TiNbO4 [Cmmm] (-1.5% uniaxial strain along [100]) was studied in PET-MAD-S 1.6 (machine-learned potential), where its energy relative to the unstrained cell equals 3.517 meV/atom and its uniaxial stress, positive in tension equals -6.788 GPa.